DFT results

formula & case & functional & remark & initial-state In 1s binding-energy shift (relative to its element's mean in the defect-free film) [eV] & initial-state In 1s binding-energy shift (relative to the same atom without the defect) [eV] \\
\hline
amorphous mixed oxide of indium, gallium and zinc in the atomic proportions 1:1:2 & In atom (bonded to 5 O; 2.83 Å from the defect) at interstitial H (charge -1; as a hydroxyl; nearest metals Zn at 2.4 Å, Zn at 2.5 Å, Zn at 2.6 Å, Zn at 2.7 Å and In at 2.8 Å) & r2SCAN meta-GGA & not checked against measurements; a learned potential made the glass; it may ionize in a larger cell; metals trap two of the electrons, and in HSE06 such forms are almost never as stable as charge +1; without the cell's charged background, about 0.2 eV higher per unit of positive charge; with the core hole its sign may differ & -0.11 & 0.00 \\
a-In-Ga-O (cation ratio In:Ga = 2:1) & In atom (bonded to 5 O and 1 H; to 6 O without the defect; 2.06 Å from the defect) at an O vacancy holding one H (charge +1; as H on metal; the missing O was bonded to 2 In and 1 Ga; nearest metals Ga at 1.9 Å, In at 2.1 Å, In at 2.2 Å, In at 3.4 Å and In at 3.6 Å) & r2SCAN meta-GGA & not checked against measurements; a learned potential made the glass; without the cell's charged background, about 0.2 eV higher per unit of positive charge; with the core hole its sign may differ & 0.65 & 0.57 \\
amorphous mixed oxide of indium, gallium and zinc in the atomic proportions 3:1:1 & In atom (bonded to 6 O; 3.93 Å from the defect) at an O vacancy holding one H (charge -1; as H on metal; the missing O was bonded to 2 In and 2 Zn; nearest metals Zn at 1.9 Å, In at 2.2 Å, In at 2.3 Å, Zn at 2.3 Å and Zn at 3.0 Å) & r2SCAN meta-GGA & not checked against measurements; a learned potential made the glass; it may ionize in a larger cell; metals trap two of the electrons, and in HSE06 such forms are almost never as stable as charge +1; without the cell's charged background, about 0.2 eV higher per unit of positive charge; with the core hole its sign may differ & -0.09 & 0.00 \\
a-In-Zn-O (cation ratio In:Zn = 5:1) & In atom (bonded to 6 O; 3.62 Å from the defect) at interstitial H (charge +1; as a hydroxyl; nearest metals Zn at 2.4 Å, In at 2.7 Å, In at 2.8 Å, In at 3.0 Å and In at 3.5 Å) & r2SCAN meta-GGA & not checked against measurements; a learned potential made the glass; without the cell's charged background, about 0.2 eV higher per unit of positive charge; with the core hole its sign may differ & -0.13 & 0.00 \\
a-In-Ga-O (cation ratio In:Ga = 1:2) & In atom (bonded to 5 O; to 6 O without the defect; 2.72 Å from the defect) at an O vacancy holding one H (charge +1; as H on metal; the missing O was bonded to 1 In and 3 Ga; nearest metals Ga at 1.9 Å, Ga at 1.9 Å, Ga at 2.4 Å, In at 2.7 Å and Ga at 3.2 Å) & r2SCAN meta-GGA & not checked against measurements; a learned potential made the glass; without the cell's charged background, about 0.2 eV higher per unit of positive charge; with the core hole its sign may differ & 0.12 & 0.03 \\
amorphous mixed oxide of indium, gallium and zinc in the atomic proportions 1:4:1 & In atom (neighbours O at 2.04, 2.09, 2.18, 2.19 and 2.33 Å; nearest metal Zn at 3.15 Å; 2.38 Å from the defect) at an O vacancy (charge +2; the missing O was bonded to 1 In, 1 Ga and 1 Zn; nearest metals Zn at 2.2 Å, In at 2.4 Å, Ga at 2.7 Å, Ga at 3.2 Å and Ga at 3.8 Å) & r2SCAN meta-GGA & not checked against measurements; a learned potential made the glass; without the cell's charged background, about 0.2 eV higher per unit of positive charge; with the core hole its sign may differ & 0.80 & 0.78 \\
amorphous mixed oxide of indium, gallium and zinc in the atomic proportions 3:2:1 & In atom (bonded to 5 O; to 6 O without the defect; 2.48 Å from the defect) at an O vacancy (charge +2; the missing O was bonded to 3 In and 1 Ga; nearest metals In at 2.3 Å, In at 2.4 Å, Ga at 2.4 Å, In at 2.5 Å and Ga at 3.7 Å) & r2SCAN meta-GGA & not checked against measurements; a learned potential made the glass; without the cell's charged background, about 0.2 eV higher per unit of positive charge; with the core hole its sign may differ & -0.20 & 0.49 \\
amorphous mixed oxide of indium, gallium and zinc in the atomic proportions 10:1:1 & In atom (bonded to 5 O and 1 H; to 6 O without the defect; 1.87 Å from the defect) at an O vacancy holding two H (charge 0; as two H on metals; the missing O was bonded to 2 In and 1 Ga; nearest metals In at 1.8 Å, In at 2.1 Å, Ga at 2.9 Å, In at 3.2 Å and In at 3.5 Å) & r2SCAN meta-GGA & not checked against measurements; a learned potential made the glass; with the core hole its sign may differ & 0.07 & 0.02 \\
a-In-Ga-O (cation ratio In:Ga = 1:1) & In atom (bonded to 5 O; 3.78 Å from the defect) at an O vacancy (charge +2; the missing O was bonded to 2 In and 2 Ga; nearest metals Ga at 2.0 Å, Ga at 2.1 Å, In at 2.4 Å, In at 2.5 Å and Ga at 3.2 Å) & r2SCAN meta-GGA & not checked against measurements; a learned potential made the glass; without the cell's charged background, about 0.2 eV higher per unit of positive charge; with the core hole its sign may differ & -0.07 & 0.07 \\
amorphous mixed oxide of indium, gallium and zinc in the atomic proportions 2:1:1 & In atom (bonded to 6 O; 3.44 Å from the defect) at an O vacancy holding two H (charge +2; as one H on metal and a hydroxyl; the missing O was bonded to 1 In, 2 Ga and 1 Zn; nearest metals Ga at 1.7 Å, Zn at 2.0 Å, In at 2.2 Å, Ga at 2.9 Å and In at 3.8 Å) & r2SCAN meta-GGA & not checked against measurements; a learned potential made the glass; without the cell's charged background, about 0.2 eV higher per unit of positive charge; with the core hole its sign may differ & -0.24 & -0.12 \\
amorphous mixed oxide of indium, gallium and zinc in the atomic proportions 3:1:2 & In atom (bonded to 6 O; 3.96 Å from the defect) at interstitial H (charge +1; as a hydroxyl; nearest metals In at 2.5 Å, Ga at 2.5 Å, In at 2.6 Å, In at 2.7 Å and Zn at 2.8 Å) & r2SCAN meta-GGA & not checked against measurements; a learned potential made the glass; without the cell's charged background, about 0.2 eV higher per unit of positive charge; with the core hole its sign may differ & -0.30 & 0.00 \\
amorphous In-Ga-Zn oxide (In:Ga:Zn = 1:1:4) & In atom (with a share of the trapped electrons; neighbours O at 2.06, 2.09 and 2.13 Å; nearest metal Zn at 2.72 Å; 1.82 Å from the defect) at an O vacancy holding one H (charge -1; as H on metal; the missing O was bonded to 1 In and 2 Zn; nearest metals Zn at 1.6 Å, Zn at 1.8 Å, In at 1.8 Å, Zn at 2.8 Å and In at 2.9 Å) & r2SCAN meta-GGA & not checked against measurements; a learned potential made the glass; metals trap two of the electrons, and in HSE06 such forms are almost never as stable as charge +1; without the cell's charged background, about 0.2 eV higher per unit of positive charge; with the core hole its sign may differ & -0.13 & -0.18 \\
a-In-Ga-O (cation ratio In:Ga = 3:1) & In atom (bonded to 6 O; 2.81 Å from the defect) at interstitial H (charge -1; as a hydroxyl; nearest metals In at 2.4 Å, Ga at 2.6 Å, In at 2.6 Å, In at 2.7 Å and In at 2.8 Å) & r2SCAN meta-GGA & not checked against measurements; a learned potential made the glass; it may ionize in a larger cell; metals trap two of the electrons, and in HSE06 such forms are almost never as stable as charge +1; without the cell's charged background, about 0.2 eV higher per unit of positive charge; with the core hole its sign may differ & -0.41 & -0.06 \\
amorphous mixed oxide of indium, gallium and zinc in the atomic proportions 2:1:3 & In atom (bonded to 5 O; 3.80 Å from the defect) at an O vacancy holding one H (charge -1; as H on metal; the missing O was bonded to 1 In and 3 Zn; nearest metals In at 1.6 Å, Zn at 2.0 Å, Zn at 2.0 Å, Zn at 2.2 Å and Zn at 3.1 Å) & r2SCAN meta-GGA & not checked against measurements; a learned potential made the glass; it may ionize in a larger cell; metals trap two of the electrons, and in HSE06 such forms are almost never as stable as charge +1; without the cell's charged background, about 0.2 eV higher per unit of positive charge; with the core hole its sign may differ & -0.08 & -0.19 \\
amorphous In-Zn oxide (In:Zn = 1:2) & In atom (bonded to 5 O and 1 H; to 5 O without the defect; 2.00 Å from the defect) at an O vacancy holding two H (charge +2; as one H on metal and a hydroxyl; the missing O was bonded to 2 In and 1 Zn; nearest metals Zn at 1.9 Å, In at 2.0 Å, In at 2.0 Å, In at 3.2 Å and Zn at 3.9 Å) & r2SCAN meta-GGA & not checked against measurements; a learned potential made the glass; without the cell's charged background, about 0.2 eV higher per unit of positive charge; with the core hole its sign may differ & 0.52 & 0.59 \\
a-In-Zn-O (cation ratio In:Zn = 2:1) & In atom (bonded to 5 O; 2.61 Å from the defect) at interstitial H (charge +1; as a hydroxyl; nearest metals Zn at 2.4 Å, In at 2.6 Å, In at 2.8 Å, In at 2.8 Å and In at 3.4 Å) & r2SCAN meta-GGA & not checked against measurements; a learned potential made the glass; includes a lasting rearrangement of the glass; without the cell's charged background, about 0.2 eV higher per unit of positive charge; with the core hole its sign may differ & 0.23 & 0.22 \\
amorphous mixed oxide of indium, gallium and zinc in the atomic proportions 5:1:3 & In atom (with a share of the trapped electrons; neighbours O at 2.19, 2.20 and 2.21 Å; nearest metal Zn at 2.75 Å; 4.07 Å from the defect) at interstitial H (charge -1; as a hydroxyl; nearest metals Zn at 2.6 Å, In at 2.6 Å, Ga at 2.6 Å, Zn at 2.6 Å and Ga at 2.7 Å) & r2SCAN meta-GGA & not checked against measurements; a learned potential made the glass; it may ionize in a larger cell; metals trap two of the electrons, and in HSE06 such forms are almost never as stable as charge +1; includes a lasting rearrangement of the glass; without the cell's charged background, about 0.2 eV higher per unit of positive charge; with the core hole its sign may differ & 0.23 & -0.10 \\
amorphous In-Ga-Zn oxide (In:Ga:Zn = 4:1:1) & In atom (bonded to 5 O; to 6 O without the defect; 2.57 Å from the defect) at interstitial H (charge -1; as a hydroxyl; nearest metals In at 2.6 Å, In at 2.7 Å, In at 2.7 Å, In at 3.0 Å and In at 3.1 Å) & r2SCAN meta-GGA & not checked against measurements; a learned potential made the glass; it may ionize in a larger cell; metals trap two of the electrons, and in HSE06 such forms are almost never as stable as charge +1; without the cell's charged background, about 0.2 eV higher per unit of positive charge; with the core hole its sign may differ & -0.44 & -0.18 \\
amorphous In-Ga-Zn oxide (In:Ga:Zn = 1:3:2) & In atom (neighbours O at 2.07, 2.14, 2.14 and 2.21 Å; H at 1.84 Å; nearest metal Ga at 2.98 Å; 1.84 Å from the defect) at interstitial H (charge -1; as H on metal; nearest metals In at 1.8 Å, In at 2.3 Å, Ga at 2.4 Å, Ga at 2.7 Å and Ga at 3.1 Å) & r2SCAN meta-GGA & not checked against measurements; a learned potential made the glass; usually not the lowest form at this charge; includes a lasting rearrangement of the glass; without the cell's charged background, about 0.2 eV higher per unit of positive charge; with the core hole its sign may differ & 0.03 & 0.11 \\
amorphous mixed oxide of indium, gallium and zinc in the atomic proportions 5:1:6 & In atom (bonded to 5 O; 2.58 Å from the defect) at interstitial H (charge -1; as H on metal; nearest metals Zn at 1.6 Å, In at 2.6 Å, Zn at 2.7 Å, Ga at 3.1 Å and Zn at 3.1 Å) & r2SCAN meta-GGA & not checked against measurements; a learned potential made the glass; usually not the lowest form at this charge; includes a lasting rearrangement of the glass; without the cell's charged background, about 0.2 eV higher per unit of positive charge; with the core hole its sign may differ & -0.03 & -0.14 \\
amorphous mixed oxide of indium, gallium and zinc in the atomic proportions 2:1:2 & In atom (bonded to 4 O and 1 H; to 6 O without the defect; 1.92 Å from the defect) at an O vacancy holding one H (charge -1; as H on metal; the missing O was bonded to 3 In and 1 Ga; nearest metals Ga at 1.8 Å, In at 2.2 Å, In at 2.4 Å, In at 2.5 Å and Ga at 3.4 Å) & r2SCAN meta-GGA & not checked against measurements; a learned potential made the glass; it may ionize in a larger cell; metals trap two of the electrons, and in HSE06 such forms are almost never as stable as charge +1; without the cell's charged background, about 0.2 eV higher per unit of positive charge; with the core hole its sign may differ & -0.39 & 0.12 \\
non-crystalline InGaZnO$_{4}$ formed by cooling at 3 kelvin per picosecond & In atom (bonded to 6 O; 3.77 Å from the defect) at an O vacancy with one H 4.4 Å away (charge +1; as H on metal; the missing O was bonded to 2 Ga and 1 Zn; the metals nearest to the vacant site are Ga at 1.8 Å, Ga at 2.0 Å, Zn at 2.7 Å, Zn at 2.9 Å and Zn at 3.2 Å) & r2SCAN meta-GGA & not checked against measurements; a learned potential made the glass; without the cell's charged background, about 0.2 eV higher per unit of positive charge; with the core hole its sign may differ & -0.27 & -0.41 \\
amorphous In-Ga-Zn oxide (In:Ga:Zn = 1:2:1) & In atom (with a share of the trapped electrons; neighbours O at 2.21, 2.26 and 2.31 Å; nearest metal Zn at 2.75 Å; 1.64 Å from the defect) at an O vacancy holding one H (charge -1; as H on metal; the missing O was bonded to 1 In, 1 Ga and 1 Zn; nearest metals In at 1.6 Å, Zn at 1.9 Å, Ga at 2.1 Å, Ga at 3.1 Å and Ga at 3.3 Å) & r2SCAN meta-GGA & not checked against measurements; a learned potential made the glass; it may ionize in a larger cell; metals trap two of the electrons, and in HSE06 such forms are almost never as stable as charge +1; includes a lasting rearrangement of the glass; without the cell's charged background, about 0.2 eV higher per unit of positive charge; with the core hole its sign may differ & 0.04 & -0.61 \\
amorphous mixed oxide of indium, gallium and zinc in the atomic proportions 2:3:1 & In atom (bonded to 5 O and 1 H; to 6 O without the defect; 2.08 Å from the defect) at an O vacancy with one H 3.4 Å away (charge -1; as H on metal; the missing O was bonded to 2 In, 1 Ga and 1 Zn; the metals nearest to the vacant site are In at 1.5 Å, In at 1.8 Å, In at 2.6 Å, In at 2.8 Å and Ga at 3.4 Å) & r2SCAN meta-GGA & not checked against measurements; a learned potential made the glass; metals trap two of the electrons, and in HSE06 such forms are almost never as stable as charge +1; without the cell's charged background, about 0.2 eV higher per unit of positive charge; with the core hole its sign may differ & 0.92 & 0.76 \\